crystal; case; theory; remark; peak energy of the proposed reaction pathway with respect to the adsorbed reactant [eV]
reaction Al(iPr-amd)I* → Al(iPr-amd)* + I* on Al-terminated NiAl(100); iPr-amd: N,N'-diisopropylacetamidinate; optB88-vdW//rev-vdW-DF2; "the same calculation in rev-vdW-DF2 missed its lab check; the barrier may be far too high, as the top wasn't joined to the reactant; no saddle, as the path falls straight to the products"; 0.37
reaction IrCp(CO)2* → IrCp(CO)* + CO* on Ir(100); -; r2SCAN+rVV10//rev-vdW-DF2; "the same calculation in rev-vdW-DF2 missed its lab check; an adsorbate's ring lies on the surface, and has nearly left its metal; it probably has a faster way to split; no saddle, as the path falls straight to the products"; 0.06
the reaction Mo(CO)5* → Mo(CO)4* + CO* on Mo/Si-terminated tetragonal MoSi2(110); -; RPBE//rev-vdW-DF2; "a pose with a barely broken bond is lower; the barrier may be far too high, as the path may not begin at the reactant's lowest pose; no saddle, as the path falls straight to the products"; 0.07